cubic AcAs (space group Fm-3m, no. 225), temperature: 600, carriers: holes, doping: 19 by DFT-r2SCAN → p-type power factor anisotropy at 600 K (AMSET, best-axis peak over worst-axis value at the same doping) 1.0, maximum p-type thermoelectric figure of merit at 600 K (assumed κ_L) 0.79, hole deformation potential 2.8 eV, ε_inf specified in the AMSET settings 13.4, relative permittivity ε_r (static, AMSET input) 39.4